{"formula": "Pt (platinum)", "sg": "#225", "case": "freestanding (100) thin film (t = 1.76 nm), 9 atomic layers", "xc": "PBEsol", "Fermi-level DOS per atom [states/(eV atom)]": 2.20}
{"formula": "Mo3Al", "sg": "Pm-3n", "case": "randomly placed Mo vacancies, 3.1 per 100 lattice sites, or 4% of the Mo sites", "xc": "LDA on PBEsol geometries", "Fermi-level DOS per atom [states/(eV atom)]": 0.45}
{"formula": "RhAl (rhodium aluminide)", "sg": "#221", "case": "freestanding [111]-oriented nanowire, 0.57 nm in diameter,, 10 atoms per repeat, as Al5Rh5", "xc": "r²SCAN", "smeared DOS at EF (Fermi level inside the gap) [states/(eV atom)]": 0.364}
{"formula": "CuAl2 (copper dialuminide)", "sg": "#140", "case": "freestanding [110]-oriented nanowire, 0.95 nm in diameter,, 42 atoms per repeat, as Al28Cu14", "xc": "PBEsol on rescaled r2SCAN geometries", "Fermi-level DOS per atom [states/(eV atom)]": 0.351}
{"formula": "Ir (iridium)", "sg": "#225", "case": "freestanding [111]-oriented nanowire, 0.44 nm in diameter,, 7 atoms per repeat", "xc": "PBEsol on rescaled r2SCAN geometries", "remark": "another spin state competes", "smeared DOS at EF (Fermi level inside the gap) [states/(eV atom)]": 0.908}
{"formula": "RhSi (rhodium monosilicide)", "sg": "#198", "case": "freestanding [110]-oriented nanowire, 1.16 nm in diameter,, 54 atoms per repeat, as Rh27Si27", "xc": "r²SCAN", "Fermi-level DOS per atom [states/(eV atom)]": 0.477}
{"formula": "NiAl (nickel monoaluminide)", "sg": "#221", "case": "freestanding (100) thin film (t = 1.29 nm), 9 atomic layers, both faces Al-terminated, with 6.1 F atoms/nm² adsorbed in an ordered layer on the top face", "xc": "RPBE on rescaled r2SCAN geometries", "DOS at EF per conductor atom [states/(eV atom)]": 0.549}
{"formula": "amorphous Al2Lu", "case": "melt-quenched", "xc": "PBEsol", "remark": "a learned potential made the glass", "DOS(EF) [states/(eV atom)]": 0.55, "energy above the Fd-3m crystal [eV/atom]": 0.229}
{"formula": "Ag (elemental silver)", "sg": "#225", "case": "freestanding [110]-oriented nanowire, 0.55 nm in diameter,, 4 atoms per repeat", "xc": "PBEsol on rescaled r2SCAN geometries", "Fermi-level DOS per atom [states/(eV atom)]": 0.260}
{"formula": "Rh (metallic rhodium)", "sg": "#225", "case": "freestanding (111) thin film (t = 1.76 nm), 8 atomic layers, with 8 H atoms/nm² adsorbed in an ordered layer on the top face", "xc": "PBEsol on rescaled r2SCAN geometries", "remark": "functionals differ widely on its moments", "DOS at EF per conductor atom [states/(eV atom)]": 1.38}
{"formula": "TiSi2 (titanium disilicide)", "sg": "#70", "case": "random distribution of Ge on the Si sublattice, 11.9 per 100 lattice sites, or 18% of the Si sites", "xc": "r2SCAN on PBEsol geometries", "Fermi-level DOS per atom [states/(eV atom)]": 0.35}
{"formula": "NiSi2 (nickel disilicide)", "sg": "#225", "case": "freestanding (110) thin film (t = 1.14 nm), 6 atomic layers", "xc": "r²SCAN", "Fermi-level DOS per atom [states/(eV atom)]": 0.214}